* amorphous multicomponent oxide with In, Ga and Zn cations in a mole ratio of 3:1:2, In atom (neighbours O at 2.06, 2.13, 2.19, 2.22 and 2.22 Å; nearest metal Ga at 3.04 Å; 1.96 Å from the defect) at an O vacancy (charge +2; the missing O was bonded to 2 In, 1 Ga and 1 Zn; nearest metals In at 2.0 Å, Ga at 2.1 Å, In at 2.6 Å, Zn at 2.8 Å and Zn at 3.2 Å): HSE06 ΔSCF on r2SCAN geometries (remark: not checked against measurements; a learned potential made the glass; includes a lasting rearrangement of the glass; without the cell's charged background, about 0.2 eV higher per unit of positive charge) core-level In 3d binding-energy shift (relative to its element's mean in the defect-free film) 0.38 eV
* (0001)-oriented α-Al2O3 with a hydroxylated surface (15.3 bridging OH sites/nm²), ordered monolayer of the aminosilane C10H16F9NSi (O-H* + R-SiMe2(NMe2) → O-SiMe2R* + HNMe2, R = 1H,1H,2H,2H-perfluorohexyl): BEEF-vdW on rev-vdW-DF2 geometries (remark: this kind of calculation missed its lab check) packing density with the lowest energy per molecule (out of 2.04, 2.56 and 3.41) 2.04 molecules/nm²
* hydrogen interstitial near the heterointerface of an amorphous HfO2 film on amorphous In2O3, on the a-In2O3 side, 0.6 Å from interface 1, bonds: 1 O at charge +1, 2 Hf and 1 In at charge -1, Fermi level at the valence band maximum of a-In2O3, chemical potential from H2 molecules: r2SCAN (remark: one site in one model; its depth differs with its charge; not checked against measurements) formation energy (charge +1) -2.21 eV
* threefold-coordinated Ge atom with one dangling bond and three Ge neighbours, near the interface between Al2O3 and Ge(001), 0.6 Å into the Ge from interface 2, the lower (001) face of Ge against Al2O3, total charge 0, reaction: Ge• + HCl → Ge-Cl + H: HISS (remark: one path at one site in one model; not checked against measurements) reaction energy from separated reactants to separated products 1.83 eV
* hydroxylated hexagonal (wurtzite) ZnO(10-10) with terminal OH at 3.0, bridging OH at 3.0 and H2O at 3.0 per nm², surface O atom (bonded to H and Zn, and to B of the adsorbate; donating an H bond to O; level with the adsorbate-free surface's top heavy atom) beside the adsorbed product of the step O-H* + BCl3 → O-BCl2* + HCl, at a coverage of 0.75/nm²: PBEsol ΔSCF on r2SCAN+rVV10 geometries (remark: its lab check passed, but had no case like this; the product may have lower forms) core-level O 1s binding energy (from the vacuum level of the adsorbate-free surface, calibrated to one measured line) 537.72 eV, core-level O 1s binding-energy shift (relative to the substrate's own line) 2.67 eV
* cubic Fe (space group Im-3m, #229), pure shear stress on the (123) plane in the [11-1] direction: PBEsol (remark: not checked against measurements; functionals differ widely for this metal) engineering shear strain at the peak stress 19.5 %
* decomposition of surface-bound MoO2Br2 to surface-bound MoOBr2 and O on Mo(321) with 12.6 coadsorbed NH per nm², supercell area of 1.11 nm²: RPBE//rev-vdW-DF2 (remark: the barrier may be far too high, as the top wasn't joined to the reactant; no saddle, as the path falls straight to the products) energy of the proposed path's top relative to the gas-phase reactant -1.44 eV
* gaseous RhI2, name: rhodium diiodide: G0W0@ωB97X-D3(BJ)//ωB97X-D3(BJ) (remark: not checked against measurements; a ground state's spin is unsure) binding energy of occupied level 13 (counted from the highest, with levels of like energy grouped) 20.9 eV, binding energy of occupied level 14 (counted from the highest, with levels of like energy grouped) 21.4 eV